Computed values

* BaXeF8 [I-4]: HSE06 hybrid DFT computed band gap 5.13 eV
* Li5V2Si2O10 [Pmm2]: r²SCAN+U computed band gap 1.01 eV
* Tl2AuBr3 [R-3]: HSE06 hybrid DFT computed band gap 2.66 eV
* Pt2ZrS4 [I41/a]: r2SCAN meta-GGA computed band gap 0.60 eV